Compound & System & Method & Remark & Result \\
\hline
CH$_3$CHOH* on Mo(110) with C5H5 preadsorbed at 2.3 nm⁻² & A = 1.75 nm² & RPBE//rev-vdW-DF2 & the same calculation in rev-vdW-DF2 missed its lab check on clean surfaces & formation energy (against CH4(g), H2O(g) and H2(g)) 2.69 eV \\
additional O adatom on Al/Co-terminated CoAl(110) already covered with 13.2 O per nm² & A = 0.91 nm² & r²SCAN+rVV10//rev-vdW-DF2 & the same calculation in rev-vdW-DF2 missed its lab check on clean surfaces; the surface itself rearranges; the energy of spin polarization is rev-vdW-DF2's; the layer rearranges into a higher form than its reference, and a lower one may exist; an adsorbed state may be short-lived; may include a further rebuilding of the surface; the slab's lower magnetic state isn't used & formation energy (against H2O(g) and H2(g)) -0.17 eV \\
CH$_2$CC on the (001) face of Al/Cu-terminated η2-CuAl in the b < c < a setting & - & rev-vdW-DF2 & this method missed its lab check & formation energy (against CH4(g) and H2(g)) 4.14 eV \\
V_Ga near the Al$_2$SiO$_5$/GaN(0001) interface & 1.5 Å into the GaN from interface 2, the N face, (000-1), of GaN against Al2SiO5, at a site bonded to 4 N, Fermi level at the VBM of GaN, against α-Ga & HISS & one site in one model; the defect moves or rebonds away from this site; includes a wider rearrangement of the stack; not converged with the cell's size; a hybrid's energy for a metal is a doubtful reference; not checked against measurements & formation energy (charge +4) 0.10 eV; formation energy (charge +3) 1.07 eV \\
CH/NbSi$_2$(10$\bar{1}$2) (Si-terminated, Si precoverage 3.9 nm⁻²) & A = 1.53 nm² & optB88-vdW//rev-vdW-DF2 & the same calculation in rev-vdW-DF2 missed its lab check on clean surfaces; the surface itself rearranges; an adsorbed state may be short-lived; the search may have missed a lower arrangement of the layer & formation energy (against CH4(g) and H2(g)) 0.85 eV; change in adsorption energy from the clean surface (positive if weaker) 0.14 eV \\
SiH2Cl adsorbed on Ni/Si-terminated NiSi(111) precovered with 8.6 CO per nm² & 1.16 nm² cell & rev-vdW-DF2 & this method missed its lab check on clean surfaces; the layer rearranges into a higher form than its reference, and a lower one may exist & formation energy (against SiH4(g), HCl(g) and H2(g)) -1.08 eV; change in adsorption energy from the clean surface (positive if weaker) 0.68 eV \\
As monovacancy near the interface of HfO$_2$-capped, Ga-terminated GaAs(001) & 4.7 Å into the GaAs from interface 1, the upper cation-terminated (001) face of GaAs against HfO2, at a site bonded to 4 Ga, Fermi level at the VBM of GaAs, against grey As & HISS & one site in one model; not converged with the cell's size; not checked against measurements & formation energy (charge -1) 5.15 eV \\
SiH$_3$SiH$_2$SiH$_2$ adsorbed on Ru/Si-terminated CsCl-type RuSi(110) precovered with 12.3 O per nm² & A = 0.97 nm² & r²SCAN+rVV10//rev-vdW-DF2 & the same calculation in rev-vdW-DF2 missed its lab check on clean surfaces; the surface itself rearranges; the layer rearranges into a lower form than its reference; the search may have missed a lower arrangement of the layer; may include a further rebuilding of the surface & formation energy (against SiH4(g) and H2(g)) -0.27 eV \\